Relaxed structures from a DFT study of gaseous Fe(CO)3(py); name: tricarbonyl(pyridine)iron

They can include metastable forms and fragments. An ion may have rearranged or come apart. Learned potentials proposed many of the starting structures.

The neutral form of Fe(CO)3(py) (8 C, 1 Fe, 5 H, 1 N and 3 O atoms, triplet), relaxed in ωB97X-D3(BJ):
18
pbc="F F F"
Fe 1.068 1.095 -1.019
C 0.584 1.463 -2.754
O 0.317 1.715 -3.842
C 1.424 2.812 -0.466
O 1.67 3.889 -0.157
C 2.795 0.558 -1.337
O 3.881 0.252 -1.556
C 0.329 -1.298 0.617
C -0.457 -2.146 1.391
C -1.771 -1.773 1.671
C -2.246 -0.562 1.166
C -1.391 0.224 0.402
N -0.127 -0.135 0.132
H 1.363 -1.548 0.37
H -0.039 -3.084 1.764
H -2.416 -2.416 2.276
H -3.267 -0.226 1.359
H -1.717 1.179 -0.016

The cation of Fe(CO)3(py) (8 C, 1 Fe, 5 H, 1 N and 3 O atoms, charge +1, quartet), relaxed in ωB97X-D3(BJ):
18
pbc="F F F"
Fe 1.14 1.132 -1.08
C 0.316 1.379 -2.889
O -0.162 1.5 -3.901
C 1.365 2.916 -0.199
O 1.484 3.911 0.313
C 2.95 0.33 -1.329
O 3.967 -0.135 -1.461
C 0.395 -1.249 0.58
C -0.405 -2.077 1.358
C -1.718 -1.686 1.62
C -2.181 -0.479 1.093
C -1.315 0.288 0.326
N -0.049 -0.088 0.072
H 1.429 -1.522 0.354
H 0 -3.012 1.75
H -2.374 -2.315 2.228
H -3.201 -0.133 1.271
H -1.64 1.239 -0.105

The anion of Fe(CO)3(py) (8 C, 1 Fe, 5 H, 1 N and 3 O atoms, charge -1, doublet), relaxed in ωB97X-D3(BJ):
18
pbc="F F F"
Fe 1.003 1.129 -1.009
C 0.557 1.475 -2.736
O 0.307 1.713 -3.842
C 1.443 2.793 -0.429
O 1.75 3.859 -0.092
C 2.683 0.489 -1.286
O 3.752 0.077 -1.459
C 0.362 -1.27 0.595
C -0.413 -2.111 1.356
C -1.761 -1.782 1.665
C -2.226 -0.548 1.138
C -1.4 0.25 0.382
N -0.083 -0.064 0.076
H 1.398 -1.525 0.358
H 0.034 -3.043 1.719
H -2.397 -2.434 2.268
H -3.251 -0.209 1.323
H -1.759 1.201 -0.024

The neutral form of Fe(CO)2(py) (7 C, 1 Fe, 5 H, 1 N and 2 O atoms, triplet), relaxed in ωB97X-D3(BJ):
16
pbc="F F F"
Fe 1.476 -1.491 0.179
C 3.274 -1.416 0.371
O 4.423 -1.436 0.494
C 1.324 -3.295 0.176
O 1.291 -4.451 0.182
C -1.252 -0.359 -0.138
C -2.256 0.597 -0.261
C -1.905 1.946 -0.23
C -0.561 2.286 -0.077
C 0.378 1.267 0.039
N 0.042 -0.032 0.009
H -1.476 -1.428 -0.156
H -3.294 0.28 -0.379
H -2.669 2.722 -0.324
H -0.237 3.329 -0.046
H 1.442 1.483 0.16

The cation of Fe(CO)2(py) (7 C, 1 Fe, 5 H, 1 N and 2 O atoms, charge +1, quartet), relaxed in ωB97X-D3(BJ):
16
pbc="F F F"
Fe 0.803 -1.987 0.441
C 2.656 -2.11 1.122
O 3.719 -2.157 1.494
C 0.451 -3.484 -0.804
O 0.257 -4.316 -1.538
C -1.182 -0.03 -0.555
C -1.819 1.189 -0.738
C -1.235 2.338 -0.201
C -0.034 2.22 0.501
C 0.537 0.963 0.639
N -0.024 -0.146 0.123
H -1.606 -0.951 -0.964
H -2.756 1.234 -1.297
H -1.709 3.314 -0.331
H 0.461 3.092 0.933
H 1.481 0.832 1.174

The anion of Fe(CO)2(py) (7 C, 1 Fe, 5 H, 1 N and 2 O atoms, charge -1, doublet), relaxed in ωB97X-D3(BJ):
16
pbc="F F F"
Fe 1.448 -1.479 0.182
C 3.249 -1.419 0.38
O 4.411 -1.448 0.508
C 1.342 -3.29 0.188
O 1.342 -4.459 0.198
C -1.274 -0.366 -0.148
C -2.253 0.588 -0.272
C -1.929 1.977 -0.242
C -0.545 2.28 -0.076
C 0.386 1.279 0.044
N 0.078 -0.077 0.014
H -1.522 -1.43 -0.171
H -3.29 0.257 -0.396
H -2.689 2.755 -0.339
H -0.2 3.32 -0.04
H 1.446 1.512 0.172
